Computed values

r²SCAN+rVV10 predicts that MgGaAlTe$_{2}$Se$_{2}$ (No. 1) has an electron effective mass at 22° from [101] of 0.36 m₀, a m$_{e}$* at 13° from b of 0.48 m₀ and an electron effective mass at 7° from [1−1−1] of 0.56 m₀.

r²SCAN + SOC predicts that K$_{3}$Y$_{3}$TeS$_{8}$ (No. 166) has a valence-band spin splitting of 0.00 meV, a valence-band spin-splitting constant of 0.00 eV Å, an energy separation of the spin-split conduction bands of 0.00 meV and a conduction-band spin-splitting constant α of 0.00 eV Å.

DFT-r2SCAN predicts that ScAg$_{6}$Zn$_{8}$ (No. 148) has a L* value of 88, a color coordinate a* of 1, a CIELAB b* of 1 and a CIE 1976 a,b chroma of 1.

GW (G₀W₀@r²SCAN) gives CaB$_{2}$O(OH)$_{6}$·2H$_{2}$O (No. 2) a theoretical direct band gap of 9.06 eV, a QP renormalization factor Z$_{VBM}$ of 0.82 and a renormalisation factor Z at the conduction-band minimum of 0.88.

DFT-r2SCAN gives Ca$_{3}$Fe$_{2}$N$_{4}$ (No. 44) a distance to the convex hull of 88 meV/atom, a cohesive energy of 4.58 eV per atom and a density ρ of 3.27 g/cc.

DFT-r2SCAN predicts that Pd$_{4}$Ag$_{2}$Au$_{5}$ (No. 2) has a single-crystal elastic constant C24 of -12.2 GPa, a single-crystal elastic constant C25 of -6.1 GPa, a single-crystal elastic constant C26 of -3.8 GPa, a single-crystal elastic constant C34 of 6.5 GPa, a single-crystal elastic constant C35 of 13.5 GPa and a single-crystal elastic constant C36 of -11.1 GPa.

r²SCAN+rVV10 predicts that CaYAgTe2S (Cmcm) has an electron mass parallel to the a-axis of 0.38 m₀, a m$_{e}$* along b of 0.72 m₀ and an electron effective mass along c of 1.0 m₀.

r²SCAN + SOC predicts that CsAuI$_{2}$Cl (No. 139) has a r2SCAN-calculated gap including spin-orbit effects of 0.49 eV.

DFT-r2SCAN predicts that Sr2Au3Al5 (Ibam) has a mean Bader charge on strontium atoms of 1.38 e, a mean Bader charge on gold atoms of -2.52 e and a mean Bader charge on aluminum atoms of 0.96 e.

DFT-r2SCAN predicts that Hf$_{2}$Ru$_{3}$Ga$_{2}$ (No. 12) has a theoretical SOC-corrected band gap of 0.00 eV.

r²SCAN+rVV10 predicts that C6H8N3O9PPb (P-1) has a number of electrons in occupied 6s states per Pb atom of 1.9, a VBM-referenced center of mass of the occupied Pb 6s partial DOS of -4.63 eV, a number of electrons in occupied 6p states per Pb atom of 0.9, a VBM-referenced center of mass of the occupied Pb 6p partial DOS of -3.72 eV, a number of electrons in occupied 2p states per C atom of 2.9 and a VBM-referenced center of mass of the occupied C 2p partial DOS of -4.51 eV.

r²SCAN+rVV10 gives CsNaTlAs (No. 44) a theoretical E$_{g}$^dir (with SOC) of 0.46 eV.